Calculated properties

lanthanum rhodium indium germanide (La2RhIn4Ge2) (I4/mmm, no. 139) | MACE-MPA-0 (machine-learned potential) | G_VRH: 33.19 GPa | polycrystalline Young's modulus (Hill): 84.63 GPa | elastic tensor component C11: 106.6 GPa | elastic tensor component C12: 40.08 GPa | elastic tensor component C13: 39.85 GPa | elastic tensor component C33: 111.7 GPa
cesium bismuth sulfide (CsBiS2) (R3m, no. 160), with the lattice vectors of RbBiS2 | PET-OMat-S (machine-learned potential) | G_VRH: 21.72 GPa | polycrystalline Young's modulus (Hill): 56.45 GPa | elastic tensor component C11: 69.21 GPa | elastic tensor component C12: 32.06 GPa | elastic tensor component C13: 34.25 GPa | elastic tensor component C33: 84.56 GPa
SrB2O3F2 (P31m, no. 157) | SevenNet-0 (machine-learned potential) | G_VRH: 50.26 GPa | polycrystalline Young's modulus (Hill): 121.7 GPa | elastic tensor component C11: 208.0 GPa | elastic tensor component C12: 60.32 GPa | elastic tensor component C13: 18.31 GPa | elastic tensor component C33: 90.05 GPa
intermetallic CeLaCd3Pb3 (P-4m2, no. 115) | SevenNet-0 (machine-learned potential) | G_VRH: 16.45 GPa | polycrystalline Young's modulus (Hill): 44.68 GPa | elastic tensor component C11: 65.74 GPa | elastic tensor component C12: 45.01 GPa | elastic tensor component C13: 45.39 GPa | elastic tensor component C33: 68.37 GPa
cesium zinc phosphide (CsZnP) (P-6m2, no. 187) | r2SCAN | G_VRH: 25.64 GPa | polycrystalline Young's modulus (Hill): 62.88 GPa | elastic tensor component C11: 99.70 GPa | elastic tensor component C12: 28.16 GPa | elastic tensor component C13: 9.00 GPa
Sn7Ge5 (Cm) | PET-OMAD-S (machine-learned potential) | G_VRH: 14.60 GPa | polycrystalline Young's modulus (Hill): 40.49 GPa | VRH Poisson's ratio: 0.387 | aggregate compressional wave velocity VP: 3.340 km s⁻¹ | vt (polycrystal): 1.437 km s⁻¹ | elastic Debye temperature θD: 169.1 K
intermetallic HfRuNi4 (F-43m, no. 216) | PET-OMat-S (machine-learned potential) | G_VRH: 94.65 GPa | polycrystalline Young's modulus (Hill): 245.1 GPa | elastic tensor component C11: 313.4 GPa | elastic tensor component C12: 142.2 GPa | elastic tensor component C44: 101.2 GPa | VRH Poisson's ratio: 0.295
BiCN2F (Cmcm, no. 63) | PBEsol | G_VRH: 41.03 GPa | polycrystalline Young's modulus (Hill): 104.2 GPa | VRH Poisson's ratio: 0.270 | aggregate compressional wave velocity VP: 4.297 km s⁻¹ | vt (polycrystal): 2.411 km s⁻¹
In3AlP3As (Pmm2, no. 25) | r2SCAN | G_VRH: 36.79 GPa | polycrystalline Young's modulus (Hill): 94.10 GPa | VRH Poisson's ratio: 0.279 | Vickers hardness (empirical model): 5.555 GPa | aggregate compressional wave velocity VP: 5.169 km s⁻¹
scandium tantalum iron germanide (ScTaFeGe2) (C2/m, no. 12) | MACE-MPA-0 (machine-learned potential) | G_VRH: 62.29 GPa | polycrystalline Young's modulus (Hill): 165.4 GPa | VRH Poisson's ratio: 0.328 | aggregate compressional wave velocity VP: 5.215 km s⁻¹ | vt (polycrystal): 2.641 km s⁻¹ | elastic Debye temperature θD: 350.7 K
Ta5Pb (Cmmm) | PET-MAD-S 1.6 (machine-learned potential) | G_VRH: 54.75 GPa | polycrystalline Young's modulus (Hill): 147.5 GPa | VRH Poisson's ratio: 0.347 | aggregate compressional wave velocity VP: 3.775 km s⁻¹ | vt (polycrystal): 1.827 km s⁻¹ | elastic Debye temperature θD: 230.0 K
CdGeTeO6 (P-31m, no. 162) | MACE-MPA-0 (machine-learned potential) | G_VRH: 16.12 GPa | polycrystalline Young's modulus (Hill): 43.81 GPa | highest Gamma-point phonon wavenumber of the calculated cell: 646.4 cm⁻¹ | ΔE vs. P312 order: 177.2 meV/atom | VRH Poisson's ratio: 0.359
magnesium mercury beryllium telluride (MgHg2Be2Te5) (I-4m2, no. 119) | PET-OMat-S (machine-learned potential) | G_VRH: 17.76 GPa | polycrystalline Young's modulus (Hill): 46.59 GPa | elastic tensor component C11: 66.64 GPa | elastic tensor component C12: 20.25 GPa | elastic tensor component C13: 34.60 GPa | elastic tensor component C33: 60.18 GPa
Nb (Pm-3n) | MACE-MPA-0 (machine-learned potential) | G_VRH: 24.75 GPa | polycrystalline Young's modulus (Hill): 70.68 GPa | elastic tensor component C11: 213.2 GPa | elastic tensor component C12: 138.3 GPa | elastic tensor component C44: 18.65 GPa | VRH Poisson's ratio: 0.428 [expt.: Nb (Im-3m): shear modulus 37 GPa, Young's modulus 105 GPa (293 K, isotropic aggregate); Nb (bcc, Im-3m): Poisson's ratio 0.397]
beryllium cadmium telluride (Be4CdTe5) (P3m1, no. 156) | PET-MAD-S 1.6 (machine-learned potential) | G_VRH: 29.56 GPa | polycrystalline Young's modulus (Hill): 73.98 GPa | elastic tensor component C11: 87.06 GPa | elastic tensor component C12: 29.39 GPa | elastic tensor component C13: 24.16 GPa | elastic tensor component C33: 120.0 GPa
niobium molybdenum tin sulfide (NbMoSn2S8) (C2/m, no. 12) | MACE-MPA-0 (machine-learned potential) | G_VRH: 22.68 GPa | polycrystalline Young's modulus (Hill): 56.86 GPa | VRH Poisson's ratio: 0.254 | aggregate compressional wave velocity VP: 4.039 km s⁻¹ | vt (polycrystal): 2.321 km s⁻¹ | elastic Debye temperature θD: 272.1 K
CdHgZn2Se4 (Pm) | r2SCAN | G_VRH: 20.95 GPa | polycrystalline Young's modulus (Hill): 55.99 GPa | VRH Poisson's ratio: 0.336 | aggregate compressional wave velocity VP: 3.719 km s⁻¹ | vt (polycrystal): 1.847 km s⁻¹
lithium iridium selenide (LiIrSe2) (P-3m1, no. 164), under an applied pressure of 4 GPa | vdW-DF-cx | G_VRH: 47.22 GPa | polycrystalline Young's modulus (Hill): 121.0 GPa | elastic tensor component C11: 179.3 GPa | elastic tensor component C12: 80.18 GPa | elastic tensor component C13: 60.95 GPa
calcium platinum oxide (Ca2PtO4) (Cmmm, no. 65) | MACE-MPA-0 (machine-learned potential) | G_VRH: 47.82 GPa | polycrystalline Young's modulus (Hill): 123.2 GPa | VRH Poisson's ratio: 0.287 | aggregate compressional wave velocity VP: 5.393 km s⁻¹ | vt (polycrystal): 2.945 km s⁻¹ | elastic Debye temperature θD: 400.1 K
NbIrAgAl (P42/mmc) | PET-OMat-S (machine-learned potential) | G_VRH: 35.72 GPa | polycrystalline Young's modulus (Hill): 100.4 GPa | elastic tensor component C11: 291.6 GPa | elastic tensor component C12: 77.10 GPa | elastic tensor component C13: 152.2 GPa | elastic tensor component C33: 255.0 GPa
intermetallic MnRh2Pd6 (C2/m, no. 12) | SevenNet-0 (machine-learned potential) (remark: not the ground state) | G_VRH: 46.46 GPa | polycrystalline Young's modulus (Hill): 126.7 GPa | VRH Poisson's ratio: 0.364 | aggregate compressional wave velocity VP: 4.424 km s⁻¹ | vt (polycrystal): 2.047 km s⁻¹ | elastic Debye temperature θD: 278.6 K
Al2B6N5P3 (P3m1, no. 156) | SevenNet-0 (machine-learned potential) | G_VRH: 52.73 GPa | polycrystalline Young's modulus (Hill): 146.6 GPa | elastic tensor component C11: 270.1 GPa | elastic tensor component C12: 218.6 GPa | elastic tensor component C13: 148.9 GPa | elastic tensor component C33: 434.0 GPa
BaFeSeO6 (P312, no. 149) | PBEsol | G_VRH: 47.85 GPa | polycrystalline Young's modulus (Hill): 125.4 GPa | elastic tensor component C11: 227.4 GPa | elastic tensor component C12: 101.8 GPa | elastic tensor component C13: 59.18 GPa | elastic tensor component C33: 140.6 GPa
ZnHg4S2Se3 (Imm2, no. 44) | Stillinger-Weber (force field) | G_VRH: 22.05 GPa | polycrystalline Young's modulus (Hill): 58.98 GPa | VRH Poisson's ratio: 0.337 | aggregate compressional wave velocity VP: 3.454 km s⁻¹ | vt (polycrystal): 1.711 km s⁻¹ | elastic Debye temperature θD: 193.6 K